HISS predicts that a Ga vacancy near the interface of Al2O3 on As-terminated In0.5Ga0.5As(001) (8.3 Å into the In0.5Ga0.5As from interface 1, the upper As-terminated (001) face of In0.5Ga0.5As against Al2O3, at a site bonded to 4 As) (remark: one site in one model; a metastable level in HSE06; the defect moves or rebonds away from this site; not converged with the cell's size; a broken-symmetry spin state; the same calculation in HSE06 missed its lab check) has a trap energy E_T − E_V for the 0/-1 transition, with respect to the In0.5Ga0.5As valence band of 0.78 eV.